DFT results

Interstitial H in CaInP12ON21 in P21/m was studied in the study of a defect in DD-RSH-CAM (with r2SCAN+rVV10's lattice and size correction), where its interstitial hydrogen's donor level below the conduction-band bottom, by DD-RSH-CAM equals 0.68 eV, its defect's acceptor level by DD-RSH-CAM, above the valence-band top equals 3.63 eV, its defect's deepest level by DD-RSH-CAM, from the nearer band edge equals 0.68 eV and its formation energy of interstitial H⁺ at the valence-band top, from H2 gas, by DD-RSH-CAM equals -2.06 eV.
The (111) surface of Cr16SiB15 in Amm2 (no spin) was studied in PBEsol, where its surface energy equals 2.9 J/m².
Within a learned potential (on structures that it relaxed and DFT didn't), CaGeO3 perovskite in Pnma (ion: H, by: interstitial, directions: 3) is found to have a migration barrier for interstitial H in all three directions, by a learned potential of 0.55 eV.
Th2TiC2Se2 in I4/mmm was studied in r2SCAN, where its bulk modulus equals 112 GPa.